PET-OMat (a learned potential that was trained on PBE), at its own relaxed structure and not DFT's run on NbPt3 in P21/m finished: formation energy from the elements = -0.66 eV/atom